Computed values

3C-SiC (space group F-43m), W on C's site, charge +4, W relaxed off the site, like an interstitial beside a vacancy by r²SCAN + T-matrix (remark: not checked against measurements; the defect's scattering is probably a little low; a charged defect's resonance can depend on the cell's size) => lowest resonance frequency in phonon scattering from the phase shifts, including broad resonances 2.8 THz